Computed values

Crystal & System & Method & Remark & Initial-state O 1s binding-energy shift (relative to its element's mean in the defect-free film) [eV] & Initial-state O 1s binding-energy shift (relative to the same atom without the defect) [eV] \\
\hline
glassy InGaZnO4 & O atom (bonded to 2 In and 1 Ga; to 3 In and 1 Ga without the defect; 2.36 Å from the defect) at an O vacancy holding one H (charge +1; as H on metal; the missing O was bonded to 3 In and 1 Ga; nearest metals In at 1.9 Å, In at 2.1 Å, Ga at 2.4 Å, In at 2.4 Å and Ga at 3.3 Å) & DFT (r2SCAN) & not checked against measurements; a learned potential made the glass; includes a lasting rearrangement of the glass; without the cell's charged background, about 0.2 eV higher per unit of positive charge; with the core hole its sign may differ & -0.10 & 0.46 \\